Calculated properties

Compound & Space group & Functional & Result \\
\hline
ZrTaSe4 & P2/m & r²SCAN+rVV10 & plasma frequency ω_p 3.40 eV; square root of the mean-square Fermi velocity 5.44 ×10⁵ m/s; resistivity–mean free path product (ρλ) 23.7 ×10⁻¹⁶ Ω m²; lowest plasma frequency ω_p 1.13 eV; highest plasma frequency ω_p in any direction 4.33 eV; resistivity scaling figure of merit ρλ for the best axis 15.0 ×10⁻¹⁶ Ω m² \\
MnNi2Cu & I-4m2 & r2SCAN meta-GGA & plasma frequency ω_p 3.77 eV; square root of the mean-square Fermi velocity 2.70 ×10⁵ m/s; resistivity–mean free path product (ρλ) 11.9 ×10⁻¹⁶ Ω m²; lowest plasma frequency ω_p 2.97 eV; highest plasma frequency ω_p in any direction 4.11 eV; resistivity scaling figure of merit ρλ for the best axis 10.7 ×10⁻¹⁶ Ω m² \\
La2Zn5Si & Cmcm, #63 & r2SCAN meta-GGA & plasma frequency ω_p 2.73 eV; square root of the mean-square Fermi velocity 3.41 ×10⁵ m/s; resistivity–mean free path product (ρλ) 26.6 ×10⁻¹⁶ Ω m²; lowest plasma frequency ω_p 2.18 eV; highest plasma frequency ω_p in any direction 3.16 eV; resistivity scaling figure of merit ρλ for the best axis 20.5 ×10⁻¹⁶ Ω m² \\
CaTa2Ru3 & P4/mmm & r2SCAN meta-GGA & plasma frequency ω_p 2.14 eV; square root of the mean-square Fermi velocity 3.41 ×10⁵ m/s; resistivity–mean free path product (ρλ) 41.1 ×10⁻¹⁶ Ω m²; lowest plasma frequency ω_p 2.12 eV; highest plasma frequency ω_p in any direction 2.17 eV; resistivity scaling figure of merit ρλ for the best axis 40.4 ×10⁻¹⁶ Ω m² \\
Ti5Ga2P2 & Cmce, #64 & r2SCAN meta-GGA & plasma frequency ω_p 2.19 eV; square root of the mean-square Fermi velocity 1.83 ×10⁵ m/s; resistivity–mean free path product (ρλ) 21.1 ×10⁻¹⁶ Ω m²; lowest plasma frequency ω_p 1.75 eV; highest plasma frequency ω_p in any direction 2.51 eV; resistivity scaling figure of merit ρλ for the best axis 16.9 ×10⁻¹⁶ Ω m² \\
CaSnRuO6 & P-31c & r2SCAN meta-GGA & plasma frequency ω_p 1.27 eV; square root of the mean-square Fermi velocity 1.34 ×10⁵ m/s; resistivity–mean free path product (ρλ) 43.4 ×10⁻¹⁶ Ω m²; lowest plasma frequency ω_p 1.14 eV; highest plasma frequency ω_p in any direction 1.33 eV; resistivity scaling figure of merit ρλ for the best axis 41.5 ×10⁻¹⁶ Ω m² \\
Y2NiZn5 & Cmcm & r2SCAN meta-GGA & plasma frequency ω_p 3.70 eV; square root of the mean-square Fermi velocity 4.49 ×10⁵ m/s; resistivity–mean free path product (ρλ) 16.9 ×10⁻¹⁶ Ω m²; lowest plasma frequency ω_p 2.57 eV; highest plasma frequency ω_p in any direction 4.74 eV; resistivity scaling figure of merit ρλ for the best axis 10.6 ×10⁻¹⁶ Ω m² \\
TiIrAl3 & Pm-3m & r2SCAN meta-GGA & plasma frequency ω_p 2.00 eV; square root of the mean-square Fermi velocity 2.16 ×10⁵ m/s; resistivity–mean free path product (ρλ) 29.9 ×10⁻¹⁶ Ω m² \\
BaPt3Ga4 & P4/mmm, #123 & r2SCAN meta-GGA & plasma frequency ω_p 5.20 eV; square root of the mean-square Fermi velocity 6.85 ×10⁵ m/s; resistivity–mean free path product (ρλ) 13.1 ×10⁻¹⁶ Ω m²; lowest plasma frequency ω_p 3.45 eV; highest plasma frequency ω_p in any direction 5.88 eV; resistivity scaling figure of merit ρλ for the best axis 10.3 ×10⁻¹⁶ Ω m² \\
HfPt7 & I4/mmm, #139 & r2SCAN meta-GGA & plasma frequency ω_p 3.99 eV; square root of the mean-square Fermi velocity 3.19 ×10⁵ m/s; resistivity–mean free path product (ρλ) 12.3 ×10⁻¹⁶ Ω m²; lowest plasma frequency ω_p 2.66 eV; highest plasma frequency ω_p in any direction 4.51 eV; resistivity scaling figure of merit ρλ for the best axis 10.1 ×10⁻¹⁶ Ω m² \\
La3Y2In3 & Immm, #71 & r2SCAN meta-GGA & plasma frequency ω_p 2.55 eV; square root of the mean-square Fermi velocity 2.54 ×10⁵ m/s; resistivity–mean free path product (ρλ) 21.6 ×10⁻¹⁶ Ω m²; lowest plasma frequency ω_p 1.58 eV; highest plasma frequency ω_p in any direction 2.98 eV; resistivity scaling figure of merit ρλ for the best axis 16.6 ×10⁻¹⁶ Ω m² \\
C14 LuTc2 & - & r2SCAN meta-GGA & plasma frequency ω_p 4.12 eV; square root of the mean-square Fermi velocity 3.17 ×10⁵ m/s; resistivity–mean free path product (ρλ) 10.9 ×10⁻¹⁶ Ω m²; lowest plasma frequency ω_p 3.83 eV; highest plasma frequency ω_p in any direction 4.25 eV; resistivity scaling figure of merit ρλ for the best axis 10.5 ×10⁻¹⁶ Ω m² \\
Ag4Ga3 & R-3, #148 & r2SCAN meta-GGA & plasma frequency ω_p 5.12 eV; square root of the mean-square Fermi velocity 7.79 ×10⁵ m/s; resistivity–mean free path product (ρλ) 15.6 ×10⁻¹⁶ Ω m²; lowest plasma frequency ω_p 4.87 eV; highest plasma frequency ω_p in any direction 5.58 eV; resistivity scaling figure of merit ρλ for the best axis 13.0 ×10⁻¹⁶ Ω m² \\
Zr3Pt12Ga & P4/mmm, #123 & r2SCAN meta-GGA & plasma frequency ω_p 2.41 eV; square root of the mean-square Fermi velocity 3.51 ×10⁵ m/s; resistivity–mean free path product (ρλ) 33.6 ×10⁻¹⁶ Ω m²; lowest plasma frequency ω_p 2.12 eV; highest plasma frequency ω_p in any direction 2.55 eV; resistivity scaling figure of merit ρλ for the best axis 30.8 ×10⁻¹⁶ Ω m² \\
Ca2Au3Sn & Pmm2, #25 & r2SCAN meta-GGA & plasma frequency ω_p 4.90 eV; square root of the mean-square Fermi velocity 7.49 ×10⁵ m/s; resistivity–mean free path product (ρλ) 16.5 ×10⁻¹⁶ Ω m²; lowest plasma frequency ω_p 4.60 eV; highest plasma frequency ω_p in any direction 5.44 eV; resistivity scaling figure of merit ρλ for the best axis 15.2 ×10⁻¹⁶ Ω m² \\
SrRuGa3 & C2/m, #12 & r2SCAN meta-GGA & plasma frequency ω_p 0.71 eV; square root of the mean-square Fermi velocity 2.31 ×10⁵ m/s; resistivity–mean free path product (ρλ) 257 ×10⁻¹⁶ Ω m²; lowest plasma frequency ω_p 0.55 eV; highest plasma frequency ω_p in any direction 0.84 eV; resistivity scaling figure of merit ρλ for the best axis 183 ×10⁻¹⁶ Ω m² \\
Rh5Zn2InB2 & P4/mbm, #127 & r2SCAN meta-GGA & plasma frequency ω_p 4.12 eV; square root of the mean-square Fermi velocity 5.71 ×10⁵ m/s; resistivity–mean free path product (ρλ) 17.2 ×10⁻¹⁶ Ω m²; lowest plasma frequency ω_p 3.14 eV; highest plasma frequency ω_p in any direction 5.59 eV; resistivity scaling figure of merit ρλ for the best axis 9.43 ×10⁻¹⁶ Ω m² \\
PtSn4 & P4/nbm, #125 & r2SCAN meta-GGA & plasma frequency ω_p 4.98 eV; square root of the mean-square Fermi velocity 7.16 ×10⁵ m/s; resistivity–mean free path product (ρλ) 15.3 ×10⁻¹⁶ Ω m²; lowest plasma frequency ω_p 4.88 eV; highest plasma frequency ω_p in any direction 5.17 eV; resistivity scaling figure of merit ρλ for the best axis 14.5 ×10⁻¹⁶ Ω m² \\
CaRhGa & P4/nmm, #129 & r2SCAN meta-GGA & plasma frequency ω_p 2.34 eV; square root of the mean-square Fermi velocity 4.24 ×10⁵ m/s; resistivity–mean free path product (ρλ) 39.9 ×10⁻¹⁶ Ω m²; lowest plasma frequency ω_p 1.21 eV; highest plasma frequency ω_p in any direction 2.74 eV; resistivity scaling figure of merit ρλ for the best axis 30.0 ×10⁻¹⁶ Ω m² \\
RhPtZn4 & C2/m & r2SCAN meta-GGA & plasma frequency ω_p 6.58 eV; square root of the mean-square Fermi velocity 9.02 ×10⁵ m/s; resistivity–mean free path product (ρλ) 10.7 ×10⁻¹⁶ Ω m²; lowest plasma frequency ω_p 4.87 eV; highest plasma frequency ω_p in any direction 7.58 eV; resistivity scaling figure of merit ρλ for the best axis 8.49 ×10⁻¹⁶ Ω m² \\
CuAg8 & I4/mmm & r2SCAN meta-GGA & plasma frequency ω_p 8.72 eV; square root of the mean-square Fermi velocity 13.6 ×10⁵ m/s; resistivity–mean free path product (ρλ) 9.02 ×10⁻¹⁶ Ω m²; lowest plasma frequency ω_p 8.65 eV; highest plasma frequency ω_p in any direction 8.75 eV; resistivity scaling figure of merit ρλ for the best axis 8.79 ×10⁻¹⁶ Ω m² \\
Ba8Zn2Ga & C2/m & r2SCAN meta-GGA & plasma frequency ω_p 1.59 eV; square root of the mean-square Fermi velocity 2.13 ×10⁵ m/s; resistivity–mean free path product (ρλ) 45.0 ×10⁻¹⁶ Ω m²; lowest plasma frequency ω_p 1.30 eV; highest plasma frequency ω_p in any direction 1.94 eV; resistivity scaling figure of merit ρλ for the best axis 31.2 ×10⁻¹⁶ Ω m² \\
BaSrRh2Sn2 & P4mm & r2SCAN meta-GGA & plasma frequency ω_p 3.07 eV; square root of the mean-square Fermi velocity 3.32 ×10⁵ m/s; resistivity–mean free path product (ρλ) 18.4 ×10⁻¹⁶ Ω m²; lowest plasma frequency ω_p 2.59 eV; highest plasma frequency ω_p in any direction 3.28 eV; resistivity scaling figure of merit ρλ for the best axis 15.9 ×10⁻¹⁶ Ω m² \\
Y2CuAl2 & C2/m & r2SCAN meta-GGA & plasma frequency ω_p 2.72 eV; square root of the mean-square Fermi velocity 3.42 ×10⁵ m/s; resistivity–mean free path product (ρλ) 23.9 ×10⁻¹⁶ Ω m²; lowest plasma frequency ω_p 2.19 eV; highest plasma frequency ω_p in any direction 3.18 eV; resistivity scaling figure of merit ρλ for the best axis 17.7 ×10⁻¹⁶ Ω m² \\